Calculated properties

Formula & Space group & Case & Theory & Theoretical VBM–CBM gap [eV] \\
\hline
tetragonal Co₃AgAl₄ & P4/mmm & under 3 GPa pressure & HSE & 0.00 \\
TaMoAuAl5 & Pmm2 & -0.5% biaxial strain in the (100) plane & HSE & 0.00 \\
tetragonal K₃Na₂AuO₂Te & P-4m2 & biaxial ε∥ = +1%, (001) plane & RS-DDH+SOC & 3.47 \\
tetragonal ordered MgZr₀.₇₅Ti₀.₂₅O₃ & P4/mmm & under 2 GPa pressure & HSE & 1.51 \\
hexagonal AlB₃N₃P & P-6m2 & - & HSE & 1.19 \\
rhombohedral ordered Mg₀.₂Zn₀.₈S₀.₂Se₀.₈ & R3m & - & HSE & 2.60 \\
Al2PAs & Pmn21 & -2.4% uniaxial strain along [010] & OFR2 & 1.61 \\
trigonal YLuAl₂O₆ & P-3m1 & - & HSE & 5.30 \\
rhombohedral Ta₅W₃ & R32 & -1% [0001] uniaxial strain & GGA-PBEsol & 0.00 \\
tetragonal ordered Sc₀.₂₅In₀.₅Al₀.₂₅N & P4/mmm & - & HSE & 1.79 \\
orthorhombic Ru₂CoNiSi₄ & Cmmm & ε_biax = +1.5% in the (010) plane, all other strains zero & GGA-PBEsol & 0.00 \\
tetragonal ordered W₀.₇₅Mo₀.₂₅O₃ & I4mm & under 6 GPa pressure & HSE & 1.50 \\
C4H10N4Te2 & P-1 & at 4 GPa & HSE06+D3 & 2.81 \\
orthorhombic ordered Sn₀.₅Ge₀.₅InP₂ & Fmm2 & - & rMS-RPBEl & 0.00 \\
tetragonal ordered KIn₀.₅Ga₀.₅Te₂ & I-4 & I-4 ordering, 33% unlike pairs & GGA-PBEsol & 1.28 \\
tetragonal AgCuHgSiS₄ & I-4 & - & TASK & 1.09 \\